1. a free-standing (101) film of 8 cation layers cut from non-polar orthorhombic (Pbcn) Hf0.5Zr0.5O2, indexed on a 4.9 × 5.7 × 5.2 Å cell, Hf and Zr in alternate planes, with 3 H2O taken up on each face per 41 Å² cell: r²SCAN+rVV10 (remark: this method missed its lab check) surface formation energy (mean of both faces, relative to the crystal and free H2O at 0 K) -0.06 J m⁻²